Calculated properties

crystal	space group	system	method	remark	result
(010) double perovskite Ca2NiWO6 surface	-	11.0 Å thick	r2SCAN+rVV10	-	max. atomic spin moment ms 1.674 μB
Bi2Sb4O8BrCl	I4/mmm	-	HSE06 hybrid DFT	-	computed bandgap 1.5 eV
Ca5MgTeS5	Cm	-	SG4	doubtful: it includes the strain energy of another functional's geometry	ΔHf -1.8 eV per atom
orthorhombic Bi2P2TeS	Pmn21	-	BEEF-vdW	doubtful: it includes the strain energy of another functional's geometry	BiPTe–BiPS mixing energy (Pnma endmembers as reference) 16.38 meV atom⁻¹
FePd4	I4/m	-	MACE-MPA-0 (machine-learned potential)	-	C44 94.99 GPa; Poisson's ratio (Voigt–Reuss–Hill average) 0.343; speed of sound (longitudinal, polycrystalline) 4.769 km s⁻¹; polycrystalline shear wave velocity 2.332 km s⁻¹; Debye temperature derived from elastic moduli 317.0 K
(010) monoclinic SrFeN2 surface	P21/c	15.3 Å thick	r2SCAN+rVV10	-	WF 2.5 eV
NaLaHf2O6	Imm2	neutral F interstitial, 30-atom cell	PBE0	doubtful	computed maximum gap around the Fermi energy 3.493 eV
orthorhombic Mg2Ir3Zn3	Amm2	-	DFT (PBEsol)	-	mean density of states in a window of roughly ±0.2 eV centred on EF 0.527 states/eV per atom; Hill-averaged shear modulus GH 63.86 GPa; modulus of elasticity (Hill average) 168.9 GPa; Poisson's ratio (Voigt–Reuss–Hill average) 0.322; speed of sound (longitudinal, polycrystalline) 4.585 km s⁻¹; polycrystalline shear wave velocity 2.348 km s⁻¹